Simulation summary

Y4AuZn3 (P4/mmm) was studied in r²SCAN, where its mean Bader basin volume (Y) equals 17.1 Å³, its mean Bader basin volume (Au) equals 31.3 Å³ and its mean Bader basin volume (Zn) equals 27.4 Å³.

HgCd2SeS2 (Cmc21) was studied in r2SCAN+rVV10, where its mean Bader basin volume (Hg) equals 25.9 Å³, its mean Bader basin volume (Cd) equals 21.0 Å³, its mean Bader basin volume (Se) equals 32.2 Å³ and its mean Bader basin volume (S) equals 28.9 Å³.

cubic NaPrTe2 (sodium praseodymium telluride) (Fd-3m, No. 227) was studied in r2SCAN+rVV10, where its mean Bader basin volume (Na) equals 10.2 Å³, its mean Bader basin volume (Pr) equals 22.1 Å³ and its mean Bader basin volume (Te) equals 50.4 Å³.

Within r²SCAN, cubic Fr2MnFe(CN)6 (Fm-3m, No. 225) is found to have a mean Bader basin volume (Fr) of 43.7 Å³, a mean Bader basin volume (Mn) of 9.9 Å³, a mean Bader basin volume (Fe) of 7.8 Å³, a mean Bader basin volume (C) of 10.2 Å³ and a mean Bader basin volume (N) of 20.5 Å³.